According to HSE06//r2SCAN+rVV10, the reaction Cl(g) → Cl(surface) on rearranged form of bare β-Si3N4(0001), after adsorbing 12.0 Cl per nm² (1.50 nm² cell) (remark: not checked against measurements; a rebuilt layer, which a real surface needn't reach; its edge-sharing tetrahedra may be unusually reactive) has a mean reaction energy between zero coverage and this coverage of -2.69 eV. According to r2SCAN molecular dynamics, the recoil ejection of H from the surface of initially bare amorphous HfO2, then modified (added HF: 10.0 per nm²) (kick along the outward normal to the H atom, which has 1 H-F bond to the surface and lies 2.12 Å below the highest atom, 1.19 nm² cell at 0 K) (remark: not checked against measurements; a weaker kick sends it skimming sideways, and might free it in the end; a learned potential made the glass; from the kinematics of one elastic head-on hit from behind, so not a sputtering threshold) has a minimum He ion energy needed to transfer the threshold recoil energy of 11.7 eV, a minimum Ne ion energy needed to transfer the threshold recoil energy of 41.4 eV, a minimum Ar ion energy needed to transfer the threshold recoil energy of 78.2 eV, a minimum Kr ion energy needed to transfer the threshold recoil energy of 160 eV, a minimum Xe ion energy needed to transfer the threshold recoil energy of 248 eV and an incident e⁻ energy at the onset of ejection by direct momentum transfer of 3.44 keV. According to RPBE//rev-vdW-DF2, Si2H6 adsorbed on Co/Si-terminated CoSi(100) precovered with 2.6 acac per nm² (1.56 nm² cell, acac: acetylacetonate) (remark: the same calculation in rev-vdW-DF2 missed its lab check on clean surfaces; the surface itself rearranges; the layer rearranges into a higher form than its reference, and a lower one may exist; it may split as it lands) has an adsorption energy, with more negative values meaning stronger binding of 0.22 eV. At the PBEsol on HSE06 geometries level, the (Fᵢ + Cd_Ga) complex in α-GaN (charge -1, spin 1/2, about C1 symmetry, nucleus: Ga with 4 N at 1.96 to 2.02 Å and 1 F at 1.99 Å, 2.02 Å from the atom with the most spin) (remark: the isotropic part lacks core polarization) shows an A_iso(⁶⁹Ga) of -51.1 MHz and a ⁶⁹Ga anisotropic hyperfine parameter b (A∥ = a + 2b) of -1.25 MHz. According to RPBE//rev-vdW-DF2, the reaction Ru(CH2CHCHCH2)(PhEt)* → Ru(cyclo[C(CHCH3)CHCHCHCHCH])(CH2CHCHCH2)* + H* on Ru(10-11) (PhEt: ethylbenzene) (remark: an adsorbate's ring lies on the surface, and has nearly left its metal) has an ETS − EIS, with the adsorbed reactant as initial state of 0.88 eV. At the DD-PBE0 on HSE06 geometries level, Mo on Zr's site in monoclinic ZrO2 (space group P21/c) (charge +1, spin 1/2, about C1 symmetry, nucleus: Zr with 7 O at 2.05 to 2.27 Å, 3.43 Å from the atom with the most spin) shows a local spin population from Voronoi analysis of 0.006 electrons. According to PBEsol on HSE06 geometries, the Rhᵢ defect in 4H-SiC (4H polytype, charge +1, spin 1, about C3v symmetry, nucleus: Si with 4 C at 1.79 to 2.04 Å and 1 Rh at 2.17 Å, 2.17 Å from the atom with the most spin, mean of 3 alike) (remark: the ground state is unsure) has a local spin population from Voronoi analysis of 0.048 electrons. According to HISS, P on Si's site next to a vacancy of Si in alpha-quartz SiO2 (space group P3221) (net spin 1 μB at charge -2 and 0 μB at charge -3, in a metastable form at charge -2) (remark: one charge is never the lowest (negative U); an unsure charge correction; such values missed their lab check) has a vertical emission energy for radiative capture of an electron by the defect in charge state -2 of 1.91 eV, a vertical absorption energy for exciting an electron from the defect at charge -3 to the conduction band of 4.84 eV, a vertical PL energy, valence band hole captured by the defect at q = -3 of 4.13 eV and a vertical photoionisation energy for hole release from charge state -2 of 7.06 eV. At the rev-vdW-DF2 level, the reaction MoH2Cp2* → MoH2(cyclo[CCHCHCHCH])(Cp)* + H* on Mo(321) precovered with 6.6 CO per nm² (periodic surface cell of 1.67 square nanometres) (remark: this method missed its lab check on clean surfaces' barriers; an adsorbate's ring lies on the surface, and has nearly left its metal; the barrier may be too low, as DFT didn't follow the whole path; DFT didn't follow the whole path) shows an ETS − EIS, with the adsorbed reactant as initial state of 0.46 eV. According to HISS, amorphous tin zinc oxide (Sn:Zn = 1:2 in atomic ratio) with interstitial hydrogen (mean value over the sites) (remark: a learned potential made the glass; not checked against measurements; some of its traps are shallow in r2SCAN, and may ionise in a larger cell) has a (+/−) charge transition level below the CBM of -0.23 eV, a depth of the ε(+1/-1) transition level below the CBM, after any downhill hop at each charge of -0.26 eV and a position of the (+1/-1) defect level below the bottom of the conduction band (hydride centres only in the -1 state) of -0.53 eV. According to LDA on r2SCAN+rVV10 geometries, an unsupported (001) nanosheet comprising 6 cationic layers of antipolar Pbca-Hf₀.₅Zr₀.₅O₂ (indexed on a 10.0 × 5.2 × 5.1 Å cell, Hf and Zr in alternate planes, bare, doped with 1 La for Hf and 1 interstitial H per 53 Å² cell, dopants in the outermost cation layer) (remark: not checked against measurements; includes a lasting rearrangement of the host) has an energy of solution of hexagonal La₂O₃ with uptake of H₂O and formation of monoclinic HfO₂ of -2.489 eV per La and a doping-induced change in the vacuum level difference (dopant-side surface minus opposite surface) of -0.45 eV. At the TASK level, a Si dangling bond (backed by three Si) with added S near the interface of SiO2 on Si0.75Ge0.25(001) strained to Si (0.8 Å into the Si0.75Ge0.25 from interface 2) (remark: one site in one model; one charge is only metastable; a lower structure may be missing; the passivant also bonds to other atoms; the defect moves or rebonds away from this site; a nearby site is lower; the same calculation in HSE06 missed its lab check) shows a Fermi level position above the Si₀.₇₅Ge₀.₂₅ VBM where the stable charge state changes between +1 and 0 of -0.14 eV.